formula  symmetry  case  functional  calculated bandgap energy [eV]
gadolinium vanadate  -  slab cut parallel to the (100) plane, ca. 7 Å thick, outermost oxygen exchanged for selenium  HSE06  1.76
Pt3PdCoNiSi6  Pm, No. 6  -  HSE06  0.00
Ga3AlP2Sb2  P3m1, No. 156  (11-20)-oriented surface, film 4.1 angstroms in thickness  r2SCAN  1.80
Pt2ZnGa2  -  slab cut parallel to the (100) plane, thickness: approx. 14 Å, indexing: ordered cell, substitution: In for outermost Ga  HISS  0.00
Ta8Sn  I4/mmm, No. 139  (100)-oriented surface, film 19.6 angstroms in thickness  BEEF-vdW  0.00
Sc2IrCo  Fm-3m, No. 225  -  HISS  0.00
MoSn5  I4/mcm, No. 140  (100)-oriented surface, film 10.7 angstroms in thickness  HSE06  0.00
SnPtO4  Cmmm, No. 65  (100)-oriented surface, film 13.1 angstroms in thickness  HSEsol  1.28